PBEsol gives Tl₂RbCO₃F (space group P2₁/m) a mean electron mass of 0.94 m_e.
TASK predicts that IrScMgSi (space group F4̄3m) has a mean electron mass of 0.37 m_e.
PBEsol gives PdV₂CaO₈ (space group P3̄) (remark: doubtful) a mean electron mass of 2.90 m_e.
TASK predicts that HgCuNaGeSSe₃ (space group P1) has a mean electron mass of 0.16 m_e.
mTASK gives AlIrRuHf (space group F4̄3m) (remark: doubtful: the gap is so narrow that the bands may be inverted) a mean electron mass of 0.16 m_e.
r²SCAN gives AlY₃Sc₂N₆ (space group Cmmm) a mean electron mass of 0.26 m_e.
LDA gives ZnMgLi₂As₂ (space group P4̄m2) (1/1 superlattice) a mean electron mass of 0.08 m_e.
r²SCAN gives Mg₆CdS₇ (space group R3m) a mean electron mass of 0.32 m_e.